At the HSE06 level, CuGeSiBAs4 [I-4] shows a magnetic moment of 0.00 μB/atom.

At the Boltzmann equation in r2SCAN level, NiAs-type aluminium arsenide [P63/mmc, #194] (remark: without scattering by electrons; metallic, and in good metals electrons carry most of the heat; the lattice part leaves out scattering by electrons, so may be too high) shows a charge-carrier thermal conductivity LσT at room temperature calculated with r²SCAN of 19.00 W m⁻¹ K⁻¹, a r2SCAN Boltzmann-transport lattice thermal conductivity anisotropy (highest/lowest direction) at room temperature of 1.51, a lattice thermal conductivity along the least conductive direction at room temperature (BTE, r2SCAN) of 3.94 W m⁻¹ K⁻¹ and an average lattice thermal conductivity at room temperature (r2SCAN) of 4.6 W m⁻¹ K⁻¹. In the lab, AlAs (F-43m) shows a thermal conductivity of 0.8 W/(cm K) (300 K).

According to r2SCAN, Hf2MoC3 [P-3m1, #164] has a V/N of 11.7 A^3/atom.

According to HSE06, Ag6ZnBe2Si3Se12 [I-4, #82] has a calculated band gap of 2.27 eV.

According to r2SCAN+U, TlCuO [I4/m] has a calculated minimum direct energy gap of 1.42 eV and a calculated fundamental gap including spin–orbit effects of 0.76 eV.

According to r2SCAN, Li2Zr5N7 [C2/m, #12] has a heat of formation of -1.73 eV per atom.

At the r2SCAN level, Al3Sb4 [R3m, #160] (carriers: holes, per-atom: 0.1) shows a r2SCAN T_c for p-type doping of 0.1 holes per atom of 0.3 K, a superconducting T_c from an anisotropic r2SCAN calculation at a hole concentration of 0.1 per atom of 0.3 K, an EPC constant λ at a p-type doping level of 0.1 holes/atom (r2SCAN) of 0.38 and a logarithmic average phonon frequency ω_log at 0.1 holes per atom in r2SCAN of 11.2 meV.

According to r2SCAN+rVV10, CsAlBi4 [Pnma, #62] has a modulus of rigidity of 13 GPa and a Young modulus of 34 GPa.

At the r2SCAN level, ScTa3O6 [P6322, #182] shows a heat of formation of -2.92 eV per atom.

According to HSEsol, TlAu2ScCl6 [C2/m, #12] has a high-frequency relative permittivity of 3.09, a lowest zone-centre optical mode frequency of 12 cm⁻¹ and a highest phonon frequency at Γ with the non-analytical term correction of 389 cm⁻¹.

According to LDA, Cu3In [Cmcm] has a magnetic moment of 0.00 μB/atom.

At the r2SCAN level, the (11-1) surface of CaPrMgFeO6 [P21] (remark: may be polar) shows a surface energy per unit area of 1.57 J m⁻².